Within r2SCAN, Cl diffusion along the Σ19 (331)[1-10] symmetric tilt grain boundary in fcc Cu (remark: this method missed its lab check) is found to have a Q along [1$\bar{1}$0] (formation + migration) of 0.93 eV, a Q along [11$\bar{6}$] (formation + migration) of 1.10 eV, an activation energy difference relative to bulk diffusion, along the easiest direction of -0.52 eV and a ΔQ + E$_{seg}$ for the direction of lowest activation energy, with ΔQ = Q$_{gb}$ − Q$_{bulk}$ of -1.54 eV.
The band of the antisymmetric C-H stretch of CH3 bonded to Pt (4 modes per cell) at the reacting site after the step Pt(MeCp)Me3 → Pt(MeCp)Me2* + Me* on bare (111)-oriented Ir (1.0 nm² cell) was studied in rev-vdW-DF2 (remark: such values missed their lab check in r2SCAN+rVV10; other bonds also changed, which the equation doesn't show; the product may have lower forms), where its intensity-weighted mean harmonic frequency equals 3024 cm-1.
tetragonal (P42/nmc) ZrO2 with Sc on 3.12% of the cation sites and H on 1.56% of the anion sites (stress-free, one quasi-random Zr31ScO63H cell) was studied in LDA (remark: not checked against measurements), where its average high-frequency dielectric constant ε$_{∞}$ equals 5.61.
Within RPBE//rev-vdW-DF2, the step CH$_{3}$CH$_{2}$OH* → CH$_{3}$CH$_{2}$O* + H* on TMM-precovered Ru(0001) (2.9 TMM/nm²) (1.02 nm² cell, tmm: trimethylenemethane) is found to have an activation energy from the adsorbed reactant of 1.64 eV, a reverse activation energy relative to the separately adsorbed products of 0.94 eV and an apparent activation barrier, referenced to the gas-phase reactant of 1.72 eV.
The reaction Co(acac)2* → Co(acac)2(g) at the added Co atom (originally bonded to 4 Cl) on CoCl2(10-14) with one added CoCl2 unit (1.49 nm² cell) was studied in rev-vdW-DF2//r²SCAN+rVV10 (remark: not checked against measurements; another spin state is close in energy; its electronic state is in doubt), where its energy cost of releasing the etch product from the surface into the gas phase equals 1.24 eV.
Within r2SCAN, a free-standing 0.66 nm thick (112) film of NbP (I41md) (6 atomic layers, unlike faces with the top one Nb-terminated, with 3.4 H atoms/nm² adsorbed in an ordered layer on the top face) is found to have an adsorbate height h_H measured from the film's topmost atom of 1.01 angstrom and a shortest H–Nb adsorbate–substrate distance of 1.94 angstrom.
An O atom (neighbours Ga at 1.78 Å (which has 4 O), Ga at 1.81 Å (4 O); 3.04 Å from the defect) at an O vacancy with one H 2.5 Å away (charge -1; as H on metal; the missing O was bonded to 3 Ga; the metals nearest to the vacant site are Ga at 1.1 Å, Ga at 1.6 Å, Ga at 2.5 Å, Ga at 3.1 Å and Ga at 3.4 Å) in amorphous form of Ga$_{2}$O$_{3}$ was studied in HSE06 ΔSCF on r²SCAN geometries (remark: not checked against measurements; a learned potential made the glass; metals trap two of the electrons; without the cell's charged background, about 0.2 eV higher per unit of positive charge), where its O 1s core-level shift (CLS) from the mean O binding energy in the pristine film equals -0.91 eV.
Fe on Ti's site in rhombohedral BaTiO3 (R3m) (with the pure elements as reservoirs) was studied in HSE06 (remark: a hybrid suits this metal reservoir poorly; not checked against measurements), where its defect formation energy at mid-gap equals 5.24 eV, its q minimizing the formation energy E$_{f}$(q) at E$_{F}$ = E$_{g}$/2 above the VBM equals -1 e, its defect formation energy of the +4 charge state for E$_{F}$ at the valence band edge equals 4.39 eV, its defect formation energy of the +2 charge state for E$_{F}$ at the valence band edge equals 4.94 eV, its defect formation energy of the +1 charge state for E$_{F}$ at the valence band edge equals 5.56 eV and its defect formation energy of the -1 charge state for E$_{F}$ at the valence band edge equals 7.32 eV.
Within ωB97X-D3(BJ), the transition state for gas-phase oxidative addition of GeH$_{4}$ to MoCl$_{4}$ to give MoH(GeH$_{3}$)Cl$_{4}$ (singlet path) is found to have a r_Ge–H (breaking bond) of 2.03 angstrom, a Mayer bond order (MBO) of the Ge–H bond being broken of 0.13, a d(Mo–Ge) of the forming bond of 2.60 angstrom, a Mayer bond order of the developing molybdenum–germanium bond of 0.76, a d(Mo–H) of the forming bond of 1.65 angstrom and a Mayer bond order of the developing molybdenum–hydrogen bond of 0.78.
Within r²SCAN+rVV10, a bilayer of GaSe-type Ga2SeTe (Se-Ga-Ga-Te from the bottom) on ZrSe2 midway between AbC AbbA and AbC BccB stacking (sites lettered from the bottom, anions in capitals, strained to a common lattice) (remark: not checked against measurements) is found to have an energy relative to AbC AbbA stacking of 23.95 meV per unit cell, a distance from the top atomic plane of the lower layer to the bottom atomic plane of the upper layer of 3.307 angstrom and a potential step ΔV (upper minus lower vacuum) of 388.7 mV.
One impact of a neutral 25 eV H atom on amorphous SiO$_{2}$ covered with Si-CH$_{3}$ at 4.1 per 100 Å² (incident along the normal, aimed at a point 0.1 Å from the highest Si atom, on a line that passes 1.28 Å from H 1.7 Å above the top and 1.40 Å from C 0.8 Å above the top, slab at 0 K, depths below the host's highest atom, negative above it) was studied in r²SCAN molecular dynamics (remark: the pseudopotentials make the closest collision's repulsion too low; one trajectory, not a mean; a learned potential made the glass), where its projectile depth at 0.1 fs equals -4.23 angstrom, its projectile depth at 1 fs equals -3.60 angstrom, its projectile depth at 2 fs equals -2.98 angstrom, its projectile depth at 2.9 fs equals -2.35 angstrom, its projectile depth at 3.8 fs equals -1.72 angstrom and its projectile depth at 4.7 fs equals -1.09 angstrom.
a polar Pca2_1 HfO$_{2}$(111) slab between the (0001) faces of two ruthenium electrodes shorted together (6 cation planes thick, hcp Ru strained to fit the film, abrupt single-domain model, polarization counted from cubic fluorite, with 1/2 O removed for each outermost cation at its top interface, polarized away from the top interface) was studied in PBEsol on r²SCAN+rVV10 geometries (remark: not checked against measurements), where its out-of-plane electric field E$_{z}$ inside the film (negative if antiparallel to P) equals 2.4 MV/cm.
An O vacancy holding one H (charge 0; as H on metal; the missing O was bonded to 1 Ga and 2 Zn; nearest metals Zn at 1.8 Å, Zn at 2.1 Å, Zn at 2.7 Å, Ga at 2.7 Å and Zn at 2.8 Å) in amorphous Ga-Zn-O with Ga:Zn = 1:5 was studied in LAK on r²SCAN geometries (remark: not checked against measurements; a learned potential made the glass; this form is never the stable one in HSE06), where its RMS field spread σ$_{B}$ of the whole In, Ga and H EPR hyperfine pattern about its center of gravity equals 32.6 mT, its root-mean-square width of the entire electron spin resonance spectrum arising from indium, gallium and hydrogen hyperfine interactions (neglecting the nucleus that broadens it most) equals 1.2 mT and its spin-density participation ratio normalised to a cell of about 150 atoms equals 0.054.
Within LAK on r²SCAN geometries, an O atom (bonded to 1 In and 2 Ga; 2.84 Å from the defect) at an O vacancy with one H 2.1 Å away (charge -1; as H on metal; the missing O was bonded to 1 Ga and 3 Zn; the metals nearest to the vacant site are Ga at 1.5 Å, Zn at 1.7 Å, Zn at 1.8 Å, Zn at 2.0 Å and Zn at 3.3 Å) in a-InGaZnO (In:Ga:Zn = 1:1:2) (remark: such values missed their lab check; a learned potential made the glass; it may ionize in a larger cell; metals trap two of the electrons, and in HSE06 such forms are almost never as stable as charge +1) is found to have an oxygen-17 quadrupolar coupling C_Q of 5.30 MHz.
Within DD-r²SCAN, the Pt$_\text{Si}$–F$_\text{i}$ complex in elemental silicon-I (net spin 1 μB at charge 0 and 0 μB at charge -1, in a metastable form at charge -1) (remark: such values missed their lab check) is found to have an emission FWHM at 0 K for hole capture in charge state -1 of 0.12 eV.
Within r2SCAN, the (100) surface of HfO2 (Pca21) (polar orthorhombic structure, axes b < c < a, 15.7 Å slab, relaxed in the 1×1 cell, cut between atomic planes 0.17 Å apart, with O outermost on both sides) (remark: may depend on the slab's thickness; not fully relaxed; may be a surface state) is found to have an ionisation potential (vacuum level minus highest occupied level) of 7.62 eV.
The reaction N2H4 → NHNH2* + H* (dissociative adsorption) on bare Ta(110) (1.23 nm² cell) was studied in r²SCAN+rVV10, where its ZPE(TS) − ZPE(adsorbed state) equals -0.17 eV, its ΔE$_{ZPE}$ of the TS with respect to the separated reactants equals -0.10 eV, its ZPE(adsorbed state before reaction) − ZPE(separated reactants) equals 0.07 eV and its zero-point vibrational energy (ZPVE) correction to the reaction energy of the product relative to the separated reactants equals -0.08 eV.
Within PBEsol, Pd$_{2}$In (Pnma) (remark: not checked against measurements) is found to have a Sharvin conductance per unit area through the (001) plane of 0.679 ×10¹⁵ S/m², a Sharvin conductance per unit area through the (100) plane of 0.418 ×10¹⁵ S/m², a Sharvin conductance per unit area through the (010) plane of 0.608 ×10¹⁵ S/m², a Sharvin conductance per unit area through the (110) plane of 0.544 ×10¹⁵ S/m², a Sharvin conductance per unit area through the (101) plane of 0.496 ×10¹⁵ S/m² and a Sharvin conductance per unit area through the (011) plane of 0.662 ×10¹⁵ S/m².
Within rev-vdW-DF2, atomic Cl adsorbed on Si-terminated NiSi2(111) precovered with 8.7 Cl per nm² (1.15 nm² cell) (remark: the surface itself rearranges; the layer rearranges into a higher form than its reference, and a lower one may exist) is found to have a minimum adsorbate–surface Cl–Si distance of 2.07 angstrom.
Within PBEsol on HSE06 geometries, the Al$_\text{In}$–Al$_\text{In}$ complex in bixbyite indium sesquioxide (charge +1, spin 1/2, on the In site with 6 O at a mean 2.18 Å and the In site with 6 O at a mean 2.19 Å, about C1 symmetry, nucleus: Al with 6 O at 1.88 to 2.13 Å, part of the defect, 1.88 Å from the atom with the most spin) is found to have a ²⁷Al C$_{Q}$ of -6.88 MHz and a net spin within the atom's Voronoi cell of -0.008 electrons.
Within PBEsol ΔSCF on HSE06 geometries, an Al atom (bonded to 3 N at 1.90 to 1.99 Å and 1 Ga at 2.72 Å; 1.8 Å from the defect's centre; 3.7 Å into the Al0.25Ga0.75N from the interface at the Ga face (0001) of Al0.25Ga0.75N) at an N vacancy (charge -1; 4.0 Å into the Al0.25Ga0.75N from the interface at the Ga face (0001) of Al0.25Ga0.75N) in a stack of Al$_{2}$O$_{3}$ on (0001)-oriented Al$_{0.25}$Ga$_{0.75}$N (remark: atoms' shifts narrowly missed their lab check; one small model of the interface; the glass has partly ordered; the frozen core made Al's shifts 12% off in test molecules) is found to have an E$_{B}$(Al 2p) − ⟨E$_{B}$⟩(Al 2p inside defect-free Al$_{0.25}$Ga$_{0.75}$N) of -0.41 eV, an Al 2p initial-state shift with respect to the average binding energy in the interior of the Al$_{0.25}$Ga$_{0.75}$N without the defect of 0.12 eV and an Al 2p core-level shift due to final-state screening, measured from the interior average of the Al$_{0.25}$Ga$_{0.75}$N with the defect absent of -0.53 eV.
Within r²SCAN molecular dynamics, one impact of a neutral 50 eV Ar atom on bare TiN(100) slab (incident along the normal, aimed at a point 0.1 Å from the highest Ti atom, on a line that passes 0.10 Å from Ti 0.2 Å below the top and 0.10 Å from N 2.2 Å below the top, slab at 0 K, depths below the host's highest atom, negative above it) (remark: one trajectory, not a mean) is found to have a slab kinetic energy at 147 fs of 10.12 eV and a slab kinetic energy at 353 fs of 8.74 eV.
Within ωB97X-D3(BJ), the gas-phase oxygen transfer Co(CH2CHCH2)(CO)2 + N2O → CoO(CH2CHCH2)(CO)2 + N2 is found to have a Co Hirshfeld charge (first reactant) of -0.01 e, a r(N-O) for the reacting bond of reactant 2 of 1.18 angstrom, a MBO(N–O) for the reacting bond in the second reactant of 1.74 and a partial atomic charge (Hirshfeld) on the reacting nitrogen of the second reactant of 0.22 e.
Within r2SCAN, an O atom (neighbours Ga at 1.84 Å (which has 4 O), Zn at 1.87 Å (4 O), In at 2.19 Å (6 O); 2.65 Å from the defect) at an O vacancy (charge +2; the missing O was bonded to 2 In and 1 Zn; nearest metals In at 2.3 Å, In at 2.5 Å, Zn at 2.8 Å, Ga at 2.9 Å and Ga at 3.0 Å) in amorphous In-Ga-Zn oxide (In:Ga:Zn = 2:1:3) (remark: such values missed their lab check; a learned potential made the glass) is found to have an oxygen-17 quadrupolar coupling C_Q of 5.14 MHz and an electric-field-gradient (EFG) asymmetry η of 0.55.